Within r²SCAN, the Σ27 (115)[1-10] symmetric tilt grain boundary in rock-salt HfN (remark: not checked against measurements) is found to have a work of separation of 2.32 J/m². the Σ53 (6-41)[11-2] symmetric tilt grain boundary in fcc Cu was studied in r²SCAN (remark: not checked against measurements; the work of separation may be too high; may not be converged; may depend on the cell's size), where its work of separation equals 3.10 J/m². a junction of two bcc W(001) electrodes separated by C at 8.3 atoms per nm² (listed from the bottom up, close-packed rows parallel) was studied in GGA-PBEsol (remark: the same calculation in r2SCAN missed its lab check; an idealized interface), where its work of separation (at the weakest cut) equals 5.02 J/m². Within GGA-PBEsol, the CsCl-type IrAl Σ19 (331)[1-10] symmetric tilt grain boundary (remark: not checked against measurements) is found to have a work of separation of 3.20 J/m². Within RPBE, the (21-33) twin boundary in hcp Os (remark: not checked against measurements) is found to have a work of separation of 4.83 J/m². the Σ65 (740)[001] symmetric tilt grain boundary in fcc Al was studied in r²SCAN (remark: not checked against measurements), where its work of separation equals 1.65 J/m². the fcc-Cu(111)/hcp-Ru(0001) interface at an interfacial O coverage of 6.8 atoms nm⁻² (listed from the bottom up, matched at 13:12 surface cells, strained by up to 1.4%, each crystal's close-packed rows turned from the last one's by 16°) was studied in r²SCAN (remark: this method missed its lab check; an idealized interface; the parted faces rebuild; a lower structure may exist), where its work of separation (at the weakest cut) equals 1.78 J/m². Within r²SCAN, the Σ57 (871)[-111] symmetric tilt grain boundary in fcc Rh (remark: not checked against measurements; a lower structure may exist; the work of separation may be too high; may not be converged; may depend on the cell's size) is found to have a work of separation of 4.11 J/m².